{"formula": "α-Al2O3", "sg": "R-3c", "case": "Sc on Al's site, charge +1, spin 1/2, about C1 symmetry, nucleus: O with 3 Al at 1.86 to 2.01 Å, with the most spin", "xc": "r2SCAN on HSE06 geometries", "remark": "in a test radical the isotropic part was over 25% off the all-electron value", "isotropic ¹⁷O HFCC [MHz]": -70.2, "A_dip(¹⁷O) (A∥ = A_iso + 2A_dip) [MHz]": -81.8}
{"formula": "HfO2", "sg": "Pca21", "case": "Ti on Hf's site next to Zr on Hf's site, charge -1, spin 1/2, about C1 symmetry, nucleus: O with 3 Hf at 2.09 to 2.20 Å and 1 Ti at 2.18 Å, 2.18 Å from the atom with the most spin", "xc": "r2SCAN on HSE06 geometries", "remark": "the electron may be partly the host's own; in a test radical the isotropic part was over 25% off the all-electron value", "isotropic ¹⁷O HFCC [MHz]": -0.01, "A_dip(¹⁷O) (A∥ = A_iso + 2A_dip) [MHz]": -2.27}
{"formula": "monoclinic zirconium(IV) oxide", "case": "Sc_Zr–V_O complex, charge 0, spin 1/2, on the O site with 3 Zr at a mean 2.09 Å, about C1 symmetry, nucleus: O with 4 Zr at 2.16 to 2.28 Å, 2.21 Å from the atom with the most spin", "xc": "HSE", "isotropic ¹⁷O HFCC [MHz]": -5.29, "A_dip(¹⁷O) (A∥ = A_iso + 2A_dip) [MHz]": -1.25, "e²qQ/h for ¹⁷O [MHz]": -0.56, "η_Q": 0.78, "Voronoi atomic spin population ρ [electrons]": 0.009, "net s-electron spin within the atom's projector augmented-wave sphere [electrons]": 0.001}
{"formula": "hafnium zirconate", "sg": "#7", "case": "La_Zr–V_O complex, polar orthorhombic phase, Hf and Zr in alternate (001) planes, charge 0, spin 1/2, on the O site with 1 Hf and 2 Zr at a mean 2.11 Å, about C1 symmetry, nucleus: O with 2 Zr at 2.05 to 2.28 Å and 2 Hf at 2.13 to 2.25 Å, 5.48 Å from the atom with the most spin", "xc": "DD-PBE0 on HSE06 geometries", "isotropic ¹⁷O HFCC [MHz]": -9.33, "A_dip(¹⁷O) (A∥ = A_iso + 2A_dip) [MHz]": -1.69, "e²qQ/h for ¹⁷O [MHz]": -1.08, "Voronoi atomic spin population ρ [electrons]": 0.011}
{"formula": "beta-Ga2O3", "sg": "C2/m", "case": "Li on Ga's site next to Ti on Ga's site, charge +1, spin 1, on the Ga site with 4 O at a mean 1.84 Å and the Ga site with 6 O at a mean 2.00 Å, about C1 symmetry, nucleus: O with 2 Ga at 1.89 to 2.01 Å and 1 Li at 1.93 Å, with the most spin", "xc": "PBEsol on HSE06 geometries", "isotropic ¹⁷O HFCC [MHz]": -16.4, "A_dip(¹⁷O) (A∥ = A_iso + 2A_dip) [MHz]": -47.7, "e²qQ/h for ¹⁷O [MHz]": -7.88, "Voronoi atomic spin population ρ [electrons]": 0.628}
{"formula": "HfSiO4", "sg": "I41/amd", "case": "F on O's site next to N on O's site, charge -1, spin 1/2, about Cs symmetry, nucleus: O with 1 Si at 1.65 Å and 2 Hf at 2.08 to 2.25 Å, 1.65 Å from the atom with the most spin, mean of 2 alike", "xc": "HSE", "remark": "this charge is never the stable one", "isotropic ¹⁷O HFCC [MHz]": -33.6, "A_dip(¹⁷O) (A∥ = A_iso + 2A_dip) [MHz]": -7.02, "Voronoi atomic spin population ρ [electrons]": 0.046, "net s-electron spin within the atom's projector augmented-wave sphere [electrons]": 0.004, "p contribution to the site's PAW-sphere spin magnetisation [electrons]": 0.030}
{"formula": "α-quartz SiO2", "sg": "P3221", "case": "Ge on Si's site next to interstitial Cu, charge 0, spin 1/2, about C1 symmetry, nucleus: O with 2 Si at 1.65 to 1.66 Å and 1 Cu at 1.98 Å, 1.98 Å from the atom with the most spin", "xc": "PBEsol on HSE06 geometries", "remark": "this charge is never the stable one", "isotropic ¹⁷O HFCC [MHz]": -23.9, "A_dip(¹⁷O) (A∥ = A_iso + 2A_dip) [MHz]": -3.24, "Voronoi atomic spin population ρ [electrons]": 0.024}
{"formula": "hexagonal germanium(IV) oxide", "case": "Hf_Ge–V_O complex, charge +1, spin 1/2, about C1 symmetry, nucleus: O with 2 Ge at 1.74 Å, 4.43 Å from the atom with the most spin", "xc": "DD-PBE0 on HSE06 geometries", "remark": "this charge is never the stable one", "isotropic ¹⁷O HFCC [MHz]": -7.04, "A_dip(¹⁷O) (A∥ = A_iso + 2A_dip) [MHz]": -0.95, "e²qQ/h for ¹⁷O [MHz]": -7.63, "Voronoi atomic spin population ρ [electrons]": 0.005}